Calculated properties

formula; space group; method; atomic volume [Å^3/atom]
PbMnF4; Fdd2; PBE+U; 16